Simulation summary

crystal & system & theory & remark & absolute IR intensity A per cell (E-field perpendicular to the surface) [km/mol] \\
\hline
OH-terminated α-cristobalite SiO$_2$(101) with 4.9 single Si-OH groups per nm² & band of the Si-O stretch of OH bonded to Si (mixed with the motion of the slab's own bonds; bend of OH bonded to Si; 7 modes per cell) at the reacting site after the step O-H* + RuCpEt(CO)2 → O-Ru(C5H5)(CO)2* + C2H6, 1.6 nm² cell & rev-vdW-DF2 & not checked against measurements; the product may have lower forms & 280 \\